Simulation summary

1. amorphous porous organosilicate (SiCOH) with a 2:3 molar ratio of methyl groups to silicon (Si₂₇C₁₈O₄₅H₅₄ structural model), reaction Si-O + HCl → Si-Cl + H-O of one molecule with one Si-O bond, one site picked for a low-lying TS, d(Si–O) = 1.63 Å, ∠Si–O–Si = 144°, attacked Si bound to 3 O + 1 C, leaving O to 2 Si: r²SCAN+rVV10 (remark: barely checked against measurements; the glass is a bond-switching model; probably about 0.2 eV too low, to judge by coupled cluster on molecules) transition-state energy (relative to the free gas and the empty glass) 0.88 eV, activation barrier (from the molecule's lowest state beside the bond) 1.21 eV
2. gaseous TiEt3: ωB97M-V//PBE0-D3(BJ) ground-state spin multiplicity 2
3. Ti(N(CH3)2)2(NH)Cl adsorbed on N/Ti-terminated TiN(100): rev-vdW-DF2 net Bader charge on the adsorbate -0.97 e, work function change on adsorption (one adsorbate per 1.07 nm²) 0.29 eV, highest harmonic wavenumber of the adsorbate 3406 cm-1
4. wurtzite Ga0.75Sc0.25N with Gd on 12.5% of the cation sites, stress-free, one quasi-random Ga30Sc12Gd6N48 cell, single domain: HSE06 (remark: not checked against measurements) elastic constant C11 257 GPa, elastic constant C12 136 GPa, elastic constant C13 118 GPa, elastic constant C33 207 GPa, elastic constant C44 76 GPa